First-principles data

pristine (10-10) facet of β-phase Si3N4, surface N atom (bonded to 3 Si; 2.1 Å below the adsorbate-free surface's top heavy atom) beside intact adsorbed acetic acid, coverage = 0.76/nm2 by r2SCAN+rVV10 (remark: at best metastable, as a reacted form is lower; a bond of the surface opens) => shortest bond length N-Si 1.69 Å, longest bond length N-Si 1.72 Å